First-principles data

- NiCoIn (P63/mmc), under 16 GPa pressure: PW91 (remark: doubtful) largest spin moment on one atom 0.175 μB
- Sr2YNi3O7 (Pmm2): r²SCAN largest spin moment on one atom 1.460 μB